An O atom (bonded to 3 In and 1 Zn; 3.35 Å from the defect) at interstitial H (charge +1; as a hydroxyl; nearest metals In at 2.3 Å, In at 2.5 Å, In at 2.6 Å, Zn at 2.7 Å and In at 2.8 Å) in a-In–Ga–Zn–O with cation ratio In:Ga:Zn = 3:2:1 was studied in LAK on r2SCAN geometries (remark: such values missed their lab check; a learned potential made the glass; the sign means little, as η is near 1), where its quadrupole coupling C_Q of ¹⁷O equals -2.15 MHz.

Sc(OH)F(H2O)–OSc(OH)2(H2O) + H2O (aqueous Sc–O cleavage, Sc2O3 cluster model) (hydrolytic cleavage in neat water with 3 additional explicit waters) was studied in ωB97M-V/C-PCM//B3LYP-D4 (remark: this method missed its lab check; the metal has fewer neighbors than in many solids, so may react far more easily than its film; the metal may hold too few waters; ωB97M-V's barriers on metals are below measured ones; forms with a further bridge, which can be much lower, were left out), where its Gibbs energy barrier at 25 °C (largest rise from the reactants or any minimum reached first) equals 41.6 kJ/mol and its log10 of the Eyring rate per bond in s⁻¹ (25 °C, in pure water) equals 5.5.

The reaction Hf(hfac)4* → Hf vacancy + Hf(hfac)4(g) at a top Hf atom (originally bonded to 6 F) on HfF4(-111) surface (1.78 nm² supercell) was studied in RPBE//r2SCAN+rVV10 (remark: not checked against measurements; a state may be metastable), where its desorption energy of the etch product equals -1.44 eV.

Within BEEF-vdW on rev-vdW-DF2 geometries, an ordered monolayer of the carboxylic acid C9H18O2 (R-COOH → RCOO* + ½ H2, R = octyl) on clean tetragonal W2N(001) with the β-Mo2N structure (5.46 molecules/nm², 1 per cell) (remark: not checked against measurements) is found to have a work function of the uncoated surface of 4.18 eV.

Within r2SCAN meta-GGA, a Ga atom (bonded to 4 O and 1 H; to 5 O without the defect; 1.99 Å from the defect) at an O vacancy holding two H (charge +2; as one H on metal and a hydroxyl; the missing O was bonded to 3 Ga; nearest metals Ga at 1.8 Å, Ga at 2.0 Å, Ga at 2.2 Å, Ga at 3.1 Å and Zn at 3.6 Å) in amorphous Ga-Zn oxide (Ga:Zn = 5:1) (remark: such values missed their lab check; a learned potential made the glass) is found to have a quadrupole coupling C_Q of ⁷¹Ga of -18.5 MHz and a field-gradient asymmetry η of 0.80.

A Mo atom (bonded to 6 C) of intact adsorbed Mo(CO)6 on bare MgO(100) surface (adsorbed at a surface density of 0.71 × 10¹⁴ per cm²) was studied in r2SCAN ΔSCF on r2SCAN+rVV10 geometries (remark: not checked against measurements; a bond of the surface opens; less sure for a transition metal in a compound), where its core-level Mo 3d5/2 binding-energy shift (relative to Mo bonded to 6 C in gaseous hexacarbonylmolybdenum) equals -2.15 eV, its initial-state part of the Mo 3d5/2 shift (relative to Mo bonded to 6 C in gaseous hexacarbonylmolybdenum) equals -1.24 eV and its final-state (screening) part of the Mo 3d5/2 shift (relative to Mo bonded to 6 C in gaseous hexacarbonylmolybdenum) equals -0.91 eV.

The Zn–Hf complex (Zn_Al–Hf_Al) in AlN (aluminum nitride) (charge -1, spin 1/2, about Cs symmetry, nucleus: Al with 4 N at 1.87 to 1.90 Å, 5.28 Å from the atom with the most spin) was studied in HSE06 hybrid DFT (remark: rough, as it's sensitive to the k-mesh; the isotropic part lacks core polarization), where its principal ²⁷Al hyperfine value (smallest in size) equals 18.9 MHz, its principal ²⁷Al hyperfine value (middle in size) equals 19.3 MHz and its principal ²⁷Al hyperfine value (largest in size) equals 21.8 MHz.

Within r2SCAN meta-GGA, Sc replacing Ti in rhombohedral BTO in #160 is found to have a unpaired electrons (charge +1) of 0.0, a unpaired electrons (charge 0) of 1 and a unpaired electrons (charge -1) of 0.0.

Within HSE06 hybrid DFT, Hf on Si's site next to Si on N's site in beta-Si3N4 in P63/m (charge 0, spin 1/2, on the N site with 3 Si at a mean 1.74 Å, about C1 symmetry, nucleus: N with 4 Si at 1.80 to 2.03 Å, 2.03 Å from the atom with the most spin) is found to have an isotropic ¹⁴N hyperfine coupling a of 2.65 MHz, an axial ¹⁴N hyperfine coupling b (A∥ = a + 2b) of 2.47 MHz, a quadrupole coupling eQVzz/h of ¹⁴N of -1.26 MHz, a field-gradient asymmetry η of 0.80, a net spin on the atom (in its Voronoi cell) of 0.038 electrons and a net s spin on the atom (in its PAW sphere) of 0.001 electrons.

Within PBEsol ΔSCF on r2SCAN+rVV10 geometries, a surface Ti atom (bonded to 5 O, and to Cl of the adsorbate; 1.6 Å below the adsorbate-free surface's top heavy atom; one of 3 alike) beside intact adsorbed HfCl4 on hydroxylated anatase TiO2(001), with 4.7 terminal OH per nm² (coverage 0.78 per nm²) (remark: its lab check passed, but had no case like this; the real surface's full reconstruction is left out; less sure for a transition metal in a compound) is found to have a core-level Ti 2p3/2 binding-energy shift (relative to the substrate's own line) of -0.17 eV.

The complex formed by a Si vacancy defect and vanadium replacing Si in 4H-silicon carbide (on a hexagonal Si lattice site and a quasi-cubic Si lattice site, respectively, total spin moment 2 μB in the -1 charge state and 1 μB in the -2 charge state) was studied in HSE06 hybrid DFT (remark: the spin is unsure; such barriers missed their lab check, and real ones can be far lower), where its Marcus capture barrier (electron capture at charge -1) equals 0.13 eV and its Marcus capture barrier (hole capture at charge -2) equals 2.44 eV.

CH3OH* dissociation to CH3O* + H* on O/Ru(10-15) with 8.9 O atoms/nm² (supercell area of 1.35 nm²) was studied in harmonic transition-state theory on RPBE//rev-vdW-DF2 (remark: the layer rearranges into a higher form than its reference, and a lower one may exist; the search may have missed a lower arrangement of the layer; any barrier to entering the layer is left out), where its log10 of the reaction probability per collision from the gas (300 °C, if the layer doesn't block it) equals -11.6.